Computed values

methylated amorphous SiO2 (a model of SiOCH), with 2.8 Si-CH3 and 1.4 OH per nm², carrying the product of O-H* + MoOF4 → O-MoOF3* + HF, H2 adsorbed, 1.45 nm² cell, gas at 10 Pa
functional: transition-state theory on ωB97M-V//r²SCAN+rVV10
remark: not checked against measurements; one patch of a glass that a learned potential made; the reference surface relaxed to a lower form; the slab may have a lower form
log10(θ) at adsorption-desorption equilibrium for the intact molecule, 250 °C, reactions ignored: -8.5

bare Ru(0001), Hf(NO3)4 adsorbed on a full inhibitor layer of acetic acid (bound by AcOH → C2H3O2* + ½ H2; 7.6 per nm²), 1.57 nm² cell, gas at 10 Pa
functional: transition-state theory on rev-vdW-DF2//r²SCAN+rVV10
remark: not checked against measurements; the adsorbed precursor is ionized, so this holds only at about one per cell; with estimated vibrations
log10(θ) at adsorption-desorption equilibrium for the intact molecule, 250 °C, reactions ignored: -6.6

unpassivated a-HfO2 slab without adsorbates, RuO4 adsorbed, A = 1.19 nm², P = 10 Pa
functional: transition-state theory on optB88-vdW//r²SCAN+rVV10
remark: not checked against measurements; one patch of a glass that a learned potential made
log10(θ) at adsorption-desorption equilibrium for the intact molecule, 250 °C, reactions ignored: -1.1

clean W(110), tetrakis(dimethylamido)hafnium adsorbed on a full inhibitor layer of hexamethyldisilazane (bound by SiMe3(NHSiMe3) → Si2C6H18N* + ½ H2; 2.0 per nm²), A = 1.48 nm², P = 10 Pa
functional: transition-state theory on rev-vdW-DF2//r²SCAN+rVV10
remark: not checked against measurements; with estimated vibrations
log10(θ) at adsorption-desorption equilibrium for the intact molecule, 250 °C, reactions ignored: -10.8

non-crystalline TiO2 with 4.1 surface OH groups per square nanometer, bis(dimethylamino)dimethylsilane adsorbed, A = 1.46 nm², P = 10 Pa
functional: transition-state theory on rev-vdW-DF2//r²SCAN+rVV10
remark: not checked against measurements; one patch of a glass that a learned potential made
log10(θ) at adsorption-desorption equilibrium for the intact molecule, 250 °C, reactions ignored: -6.9

amorphous Al2O3 with 7.2 OH per nm², imidazole adsorbed, 1.11 nm² cell, gas at 10 Pa
functional: transition-state theory on rev-vdW-DF2//r²SCAN+rVV10
remark: not checked against measurements; one patch of a glass that a learned potential made; the slab has a lower form
log10(θ) at adsorption-desorption equilibrium for the intact molecule, 250 °C, reactions ignored: -0.3

bare TiN(100), tricarbonyl(1,3-cyclohexadiene)ruthenium adsorbed on a full inhibitor layer of acetylacetone (enol) (bound by Hacac → C5H7O2* + ½ H2; 3.4 per nm²), 1.78 nm² cell, gas at 10 Pa
functional: transition-state theory on rev-vdW-DF2//r²SCAN+rVV10
remark: not checked against measurements; its electronic state is in doubt; with estimated vibrations
log10(θ) at adsorption-desorption equilibrium for the intact molecule, 250 °C, reactions ignored: -10.6

clean Co(0001), HfCl4 adsorbed on a full inhibitor layer of acetic acid (bound by AcOH → C2H3O2* + ½ H2; 6.8 per nm²), less one molecule per cell,, A = 1.47 nm², P = 10 Pa
functional: transition-state theory on optB88-vdW//r²SCAN+rVV10
remark: not checked against measurements; the inhibitors move aside, over an unknown barrier; with estimated vibrations
log10(θ) at adsorption-desorption equilibrium for the intact molecule, 250 °C, reactions ignored: 0.0